ZnMe2 adsorbed on bare amorphous InGaZnO4, associative (non-dissociative) adsorption at 0.86 nm⁻² by rev-vdW-DF2//r2SCAN+rVV10 (remark: not checked against measurements; one small patch, and a learned potential made the glass; at best metastable, as a reacted form is lower in r2SCAN+rVV10) → adsorption energy, negative when adsorption is favourable -0.97 eV